{"formula": "a-InGaZnO4", "case": "O atom (bonded to 2 In, 1 Ga and 1 Zn; 2.42 Å from the defect) at interstitial H (charge +1; as a hydroxyl; nearest metals Zn at 2.3 Å, In at 2.5 Å, Zn at 2.6 Å, Ga at 2.6 Å and Zn at 2.8 Å)", "xc": "LAK on r2SCAN geometries", "remark": "such values missed their lab check; a learned potential made the glass", "¹⁷O C_Q [MHz]": -2.12}
{"formula": "amorphous phase of In-Ga-Zn-O with 2:3:1 cation stoichiometry", "case": "O atom (bonded to 3 Ga and 1 Zn; 3.82 Å from the defect) at interstitial H (charge +1; as a hydroxyl; nearest metals Ga at 2.4 Å, Zn at 2.8 Å, In at 2.8 Å, In at 3.4 Å and In at 3.5 Å)", "xc": "HSE06 on r2SCAN geometries", "remark": "such values missed their lab check; a learned potential made the glass", "¹⁷O C_Q [MHz]": -2.21}